crystal	system	theory	remark	initial-state O 1s binding-energy shift (relative to its element's mean in the defect-free film) [eV]	initial-state O 1s binding-energy shift (relative to the same atom without the defect) [eV]
low-density amorphous InGaZnO4 (4.75 g/cm³)	O atom (bonded to 3 In; 3.23 Å from the defect) at an O vacancy holding one H (charge -1; as H on metal; the missing O was bonded to 2 In, 1 Ga and 1 Zn; nearest metals Zn at 2.1 Å, Ga at 2.2 Å, In at 2.6 Å, Ga at 3.2 Å and In at 3.2 Å)	r2SCAN meta-GGA	not checked against measurements; a learned potential made the glass; it may ionize in a larger cell; metals trap two of the electrons, and in HSE06 such forms are almost never as stable as charge +1; includes a lasting rearrangement of the glass; without the cell's charged background, about 0.2 eV higher per unit of positive charge; with the core hole its sign may differ	0.11	0.18